DFT results

A Ga atom (bonded to 5 O; 3.85 Å from the defect) at interstitial H (charge -1; as H on metal; nearest metals Zn at 1.7 Å, Ga at 1.9 Å, In at 3.0 Å, In at 3.3 Å and Zn at 3.4 Å) in non-crystalline InGaZnO4 was studied in DFT (r2SCAN) (remark: not checked against measurements; a learned potential made the glass; usually not the lowest form at this charge; without the cell's charged background, about 0.2 eV higher per unit of positive charge; with the core hole its sign may differ), where its Ga 1s XPS binding energy shift (initial-state approximation) referenced to the mean of all Ga sites in the defect-free film equals 0.04 eV and its Ga 1s BE shift (initial state only, same atom, defective minus pristine) equals -0.04 eV.

Within DFT (r2SCAN), a Ga atom (neighbours O at 1.81, 1.85 and 1.91 Å; H at 1.60 Å; nearest metal Ga at 2.89 Å; 1.6 Å from the defect) at an O vacancy holding one H (charge +1; as H on metal; the missing O was bonded to 1 In and 2 Ga; nearest metals Ga at 1.8 Å, In at 2.0 Å, Ga at 2.7 Å, Ga at 3.0 Å and In at 3.2 Å) in amorphous indium gallium oxide with an atomic In:Ga ratio of 1:1 (remark: not checked against measurements; a learned potential made the glass; without the cell's charged background, about 0.2 eV higher per unit of positive charge; with the core hole its sign may differ) is found to have a Ga 1s XPS binding energy shift (initial-state approximation) referenced to the mean of all Ga sites in the defect-free film of -0.04 eV and a Ga 1s BE shift (initial state only, same atom, defective minus pristine) of 0.23 eV.

Within DFT (r2SCAN), a Ga atom (bonded to 4 O; to 5 O without the defect; 2.07 Å from the defect) at an O vacancy (charge +2; the missing O was bonded to 3 In and 1 Ga; nearest metals Ga at 2.1 Å, In at 2.4 Å, In at 2.6 Å, Ga at 3.2 Å and In at 3.3 Å) in amorphous In-Ga oxide (In:Ga = 2:1) (remark: not checked against measurements; a learned potential made the glass; without the cell's charged background, about 0.2 eV higher per unit of positive charge; with the core hole its sign may differ) is found to have a Ga 1s XPS binding energy shift (initial-state approximation) referenced to the mean of all Ga sites in the defect-free film of 0.25 eV and a Ga 1s BE shift (initial state only, same atom, defective minus pristine) of 0.34 eV.

Within DFT (r2SCAN), a Ga atom (bonded to 4 O; 3.21 Å from the defect) at an O vacancy (charge +2; the missing O was bonded to 1 Ga and 3 Zn; nearest metals Ga at 2.1 Å, Zn at 2.2 Å, Zn at 2.2 Å, Zn at 2.2 Å and Ga at 3.0 Å) in amorphous gallium zinc oxide with an atomic Ga:Zn ratio of 1:1 (remark: not checked against measurements; a learned potential made the glass; includes a lasting rearrangement of the glass; without the cell's charged background, about 0.2 eV higher per unit of positive charge; with the core hole its sign may differ) is found to have a Ga 1s XPS binding energy shift (initial-state approximation) referenced to the mean of all Ga sites in the defect-free film of 0.10 eV and a Ga 1s BE shift (initial state only, same atom, defective minus pristine) of -0.07 eV.